First-principles data

| crystal | symmetry | system | functional | remark | result |
|---|---|---|---|---|---|
| tin carbide SnC | No. 136 | +1% uniaxial strain along [001] | DFT (PBEsol) | - | strain energy 1.242 meV per atom; stress along the uniaxial loading direction (positive for tension) 2.373 GPa |
| Na3Ag2AuF6 | C2/m | -1.6% biaxial strain in the (001) plane | DFT (PBEsol) | - | strain energy 1.213 meV per atom; average in-plane normal stress (+ tensile, − compressive) -0.839 GPa |
| Sn₅SSe₃Te | No. 160 | +1.5% uniaxial strain along [0001], other dimensions held | DFT (LDA) | doubtful: a control may not isolate what it is meant to, or may not be quite as described | strain energy 1.070 meV per atom; stress along the uniaxial loading direction (positive for tension) 0.742 GPa |
| TiPt6Pd | P4/mmm | +2% biaxial strain in the (001) plane | DFT (r2SCAN) | doubtful | strain energy 9.838 meV per atom |
| ZrNiCuAl intermetallic | No. 216 | +0.75% biaxial strain in the (001) plane | MACE-MPA-0 (machine-learned potential) | - | strain energy 0.816 meV per atom; average in-plane normal stress (+ tensile, − compressive) 1.187 GPa |
| Ti₃Pd₅ intermetallic | No. 123 | -1.6% biaxial strain in the (110) plane | MEAM (force field) | - | strain energy 8.253 meV per atom; average in-plane normal stress (+ tensile, − compressive) -5.630 GPa |
| MgMoN2 | P63/mmc | +2.25% shear strain between [0001] and [11-20] | vdW-DF | - | strain energy 2.528 meV per atom; shearing stress 3.549 GPa |
| lanthanum hafnium niobium oxide LaHfNbO₆ | No. 163 | +0.5% biaxial strain in the (0001) plane | DFT (r2SCAN) | - | strain energy 0.668 meV per atom; average in-plane normal stress (+ tensile, − compressive) 1.491 GPa |
| rubidium potassium aluminum fluoride RbKAlF₅ | No. 47 | +3% shear strain between [010] and [100] | DFT (LDA) | - | strain energy 0.816 meV per atom; shearing stress 0.518 GPa |
| hafnium oxide HfO₂ | No. 137 | -1.2% biaxial strain in the (001) plane | PET-OMAD-S (machine-learned potential) | - | strain energy 5.692 meV per atom; average in-plane normal stress (+ tensile, − compressive) -7.176 GPa |
| GaAlB₂N₄ | No. 160 | +1% biaxial strain in the (0001) plane | DFT (r2SCAN) | - | strain energy 2.691 meV per atom; average in-plane normal stress (+ tensile, − compressive) 5.533 GPa |
| B1 CaO | - | +1.5% shear strain between [110] and [001] | DFT (PBEsol) | - | strain energy 0.737 meV per atom; shearing stress 1.164 GPa |
| magnesium gallium bismuth oxide Mg₂GaBiO₆ | No. 146 | -3% biaxial strain in the (10-10) plane | DFT (r2SCAN) | - | strain energy 19.13 meV per atom; average in-plane normal stress (+ tensile, − compressive) -9.575 GPa |
| In₄AsPSb₂ | No. 8 | +1.2% shear strain between [010] and [100] | DFT (r2SCAN) | - | strain energy 0.284 meV per atom; shearing stress 0.244 GPa |
| ordered CdSe₀.₆Te₀.₄ | No. 44 | +1.6% biaxial strain in the (010) plane | DFT (r2SCAN) | - | strain energy 3.629 meV per atom; average in-plane normal stress (+ tensile, − compressive) 1.157 GPa |
| zirconium cobalt silicide Zr₂CoSi₂ | No. 12 | +1.6% uniaxial strain along [010], other dimensions held | PET-MAD-S 1.6 (machine-learned potential) | - | strain energy 2.796 meV per atom; stress along the uniaxial loading direction (positive for tension) 3.465 GPa |